Simulation summary

* MoAl5 on top of InP(001): r2SCAN with HSE06 band edges (remark: this method failed its lab check) n-type Schottky barrier 0.12 eV, p-type Schottky barrier 1.22 eV
* YTe on top of InAlAs2(001): r2SCAN with HSE06 band edges (remark: this method failed its lab check) n-type Schottky barrier 0.26 eV, p-type Schottky barrier 1.10 eV